Calculated properties

- SbSCl (No. 129): r2SCAN+D4 ΔE_f -0.5 eV per atom
- lanarkite-type Pb2MoO5: r2SCAN meta-GGA ε_inf 4.53
- Ba2LaGaO5 (Ama2): r2SCAN meta-GGA ΔE_f -3.0 eV per atom
- Na2Li4Br3Cl3 (No. 8): r2SCAN meta-GGA energy relative to competing phases 39 meV per atom